First-principles data

CoCuC8N12 (Cmmm) by r2SCAN+rVV10 (remark: not the ground state) -> median optical transition energy 6.991 eV